r2SCAN molecular dynamics run on single-layer WSe2, recoil ejection of Se from the surface, PKA: outermost Se, 3 Se-W bonds to the surface, polar angle 50° from the outward normal, random unblocked azimuth, 1.51 nm² cell, 0 K (remark: it passes close to another atom; from the kinematics of one elastic head-on hit from behind, so not a sputtering threshold) finished: minimum He ion energy needed to transfer the threshold recoil energy = 37.2 eV, minimum Ne ion energy needed to transfer the threshold recoil energy = 10.5 eV, minimum Ar ion energy needed to transfer the threshold recoil energy = 7.66 eV, minimum Kr ion energy needed to transfer the threshold recoil energy = 6.85 eV, minimum Xe ion energy needed to transfer the threshold recoil energy = 7.29 eV, minimum electron kinetic energy needed to reach the recoil threshold = 205 keV
rev-vdW-DF2 run on SiH3SiH2 adsorbed on the silicon-terminated (112) face of tetragonal MoSi2 already covered with 16.9 fluorine atoms per square nanometer, 1.24 nm² surface supercell (remark: the surface itself rearranges; the layer rearranges into a higher form than its reference, and a lower one may exist; the layer has a lower arrangement that the search missed; may include a further rebuilding of the surface) finished: net adsorbate charge (Bader partitioning of the electron density) = 0.37 e, ΔWF on adsorption = -0.34 eV, wavenumber of the stiffest harmonic adsorbate mode = 2194 cm-1
PBEsol on HSE06 geometries run on baddeleyite-type hafnia, Mg_Hf-Sn_Hf, -1 charge state, S = 1/2, symmetry close to C1 (remark: this charge is never the stable one) finished: spin population summed over all Hf atoms = -0.03 electrons, spin population summed over all Mg atoms = 0.00 electrons, spin population summed over all O atoms = 1.03 electrons, spin population summed over all Sn atoms = -0.01 electrons
PBEsol on HSE06 geometries run on wurtzite gallium nitride (P63mc), P_N-N_i, charge 0, spin 1/2, about Cs symmetry, nucleus: P with 1 N at 1.61 Å and 4 Ga at 2.17 to 2.67 Å, part of the defect and with the most spin (remark: the isotropic part lacks core polarization; in a test radical the isotropic part was over 25% off the all-electron value) finished: A_iso(³¹P) = 121 MHz, b(³¹P) (A∥ = a + 2b) = 200 MHz
r2SCAN ΔSCF on r2SCAN+rVV10 geometries run on bare Ru(0001), surface Ru atom (bonded to 9 Ru, and to O of the adsorbate; 0.1 Å above the adsorbate-free surface's top heavy atom; one of 3 alike) beside intact adsorbed Ti(OiPr)4, coverage 0.63 per nm² (remark: its lab check passed, but had no case like this) finished: EB(Ru 3d5/2) (EF = 0, calibrated to one experimental line) = 279.82 eV, binding energy offset of the ruthenium 3d5/2 photoemission peak from the substrate's own peak = -0.18 eV, Ru 3d5/2 core-level shift excluding final-state screening, relative to the same line of the substrate = -0.13 eV, core-hole screening contribution to the Ru 3d5/2 BE shift relative to the substrate signal = -0.05 eV
PBEsol ΔSCF on r2SCAN+rVV10 geometries run on beta-Ga2O3 (010) (clean surface), C atom (bonded to 2 C and O) of intact adsorbed hexafluoroacetylacetone (enol), surface coverage 0.73 nm⁻² (remark: its lab check passed, but had no case like this; the surface is metastable, as it has a lower form; at best metastable, as a reacted form is lower; a bond of the surface opens) finished: C 1s BE (vs. E_vac of the adsorbate-free surface, one-point calibration to experiment) = 292.92 eV
LAK with a full core hole on r2SCAN geometries run on amorphous In2O3, O atom (of a hydroxyl; neighbours In at 2.17 Å (which has 6 O), In at 2.21 Å (5 O), In at 2.38 Å (6 O); H at 0.971 Å; 0.97 Å from the defect) at interstitial H (charge +1; as a hydroxyl; nearest metals In at 2.7 Å, In at 2.7 Å, In at 2.7 Å, In at 3.2 Å and In at 3.8 Å) (remark: such values missed their lab check; a learned potential made the glass; the structure isn't a minimum in HSE06) finished: chemical shift of the O K absorption edge onset vs. the same atom with the defect absent = 2.44 eV, O K-edge absorption centroid shift relative to the same atom without the defect = 0.99 eV
r2SCAN+rVV10 run on α-cristobalite SiO2(101) with a single-silanol density of 4.9 nm⁻², band of the umbrella of CH3 bonded to N (4 modes per cell) at the reacting site after the step Hf-O-H* + SiH(NMe2)3 → Hf-O-SiH(NMe2)2* + HNMe2 (earlier: HfCl4 binds at O-H and loses Cl as HCl, then H2O replaces the grafted group's Cl with OH, releasing HCl (three times)), 1.6 nm² supercell (remark: such values missed their lab check in r2SCAN+rVV10; the product may have lower forms) finished: intensity-weighted mean harmonic frequency = 1441 cm-1, harmonic wavenumber with deuterium substituted for hydrogen = 1074 cm-1
r²SCAN run on antipolar orthorhombic (Pbca) ZrO2 with La on 9.38% of the cation sites and V on 9.38% of the cation sites, stress-free, one quasi-random Zr26La3V3O64 cell (remark: not checked against measurements) finished: theoretical E_gap (counting any defect levels) = 1.78 eV
r2SCAN+rVV10//rev-vdW-DF2 run on SiHCl3 adsorbed on Si-terminated PtSi(011) (axes b < a < c) precovered with 3.8 PF3 per nm², 1.58 nm² surface supercell (remark: the same calculation in rev-vdW-DF2 missed its lab check on clean surfaces; the layer has a lower arrangement that the search missed) finished: adsorption energy E_ads (negative = bound) = -0.47 eV, coverage-induced change in adsorption energy from the clean surface (positive if weaker) = -0.05 eV
HSE06 run on HfZrO4 (Pc), vacancy of O next to a vacancy of O, on the O site with 2 Hf + 2 Zr neighbours at a mean 2.19 Å and the O site with 2 Hf + 2 Zr neighbours at a mean 2.19 Å, net spin 0 μB at charge 0 and 1 μB at charge -1, in a metastable form at charge 0 (remark: one charge is never the lowest (negative U); such values missed their lab check) finished: E_rel (q = 0, from the q = -1 geometry) = 0.71 eV, Huang–Rhys factor for lattice relaxation after the charge-state change -1 → 0, evaluated in charge state 0 = 17, effective phonon energy ħΩ in charge state 0, along the 0/-1 configuration coordinate = 31 meV, E_rel (q = -1, from the q = 0 geometry) = 0.66 eV, Huang–Rhys factor for lattice relaxation after the charge-state change 0 → -1, evaluated in charge state -1 = 16, effective phonon energy ħΩ in charge state -1, along the 0/-1 configuration coordinate = 30 meV
HSE06 on r2SCAN geometries run on a-In–Ga–Zn–O with cation ratio In:Ga:Zn = 1:4:1, O atom (bonded to 2 Ga and 1 Zn; 3.31 Å from the defect) at interstitial H (charge -1; as a hydroxyl; nearest metals Ga at 2.5 Å, Zn at 2.7 Å, In at 2.7 Å, Ga at 3.0 Å and In at 3.0 Å) (remark: such values missed their lab check; a learned potential made the glass; it may ionize in a larger cell; metals trap two of the electrons, and in HSE06 such forms are almost never as stable as charge +1; includes a lasting rearrangement of the glass) finished: NQCC C_Q for ¹⁷O = 4.10 MHz
r2SCAN+rVV10//rev-vdW-DF2 run on HCOO adsorbed on Mo(321) precovered with 3.0 (CH3)3CN per nm², 1.67 nm² cell (remark: the same calculation in rev-vdW-DF2 missed its lab check on clean surfaces; the layer rearranges into a higher form than its reference, and a lower one may exist; the layer has a lower arrangement that the search missed; the search may have missed a lower arrangement of the layer) finished: formation energy relative to H2O(g), CH4(g) and H2(g) = -0.21 eV
r2SCAN+rVV10 with HSE06 band edges run on zinc-blende cadmium telluride (F-43m), point defect Sb_Cd (remark: a charge may not be stable; a further charge may be stable) finished: upper limit of the stable charge-state range = 2 e
r²SCAN run on amorphous Ga-Zn mixed oxide with a molar Ga-to-Zn ratio of 1:1, Ga atom (neighbours O at 1.84, 1.89 and 1.89 Å; H at 1.60 Å; nearest metal Zn at 2.84 Å; 1.6 Å from the defect) at an O vacancy holding one H (charge 0; as H on metal; the missing O was bonded to 2 Ga and 2 Zn; nearest metals Ga at 1.7 Å, Ga at 1.9 Å, Zn at 2.2 Å, Zn at 2.4 Å and Zn at 3.5 Å) (remark: not checked against measurements; a learned potential made the glass; this method's Ga and In couplings were 30 to 70% too small in two measured radicals; the isotropic part lacks core polarization; this form is never the stable one in HSE06) finished: ⁶⁹Ga Fermi-contact hyperfine constant = 294 MHz, smallest-magnitude principal value of the ⁶⁹Ga hyperfine tensor = 279 MHz, intermediate-magnitude principal value of the ⁶⁹Ga hyperfine tensor = 281 MHz, ⁶⁹Ga HFC tensor principal value of greatest magnitude = 321 MHz
r2SCAN+rVV10 run on dimerized Ge(100)-(2×1) slab with one Ge–OH and one Ge–H bond per dimer (all Ge–OH on the same side of the row), band of the N-C stretch of CH3 bonded to N (mixed with the N-C stretch of CH2 bonded to C and N; the higher in wavenumber of 2 such; 3 modes per cell) at the reacting site after the step O-H* + Hf(NEtMe)4 → O-Hf(NEtMe)3* + HNEtMe, 1.3 nm² supercell (remark: the product may have lower forms) finished: average length of the stretching bonds = 1.453 Å, Cartesian harmonic force constant k coupling the two atoms along their bond = 19.8 eV/Å², fraction of the band's vibrational character from the assigned motion = 42 %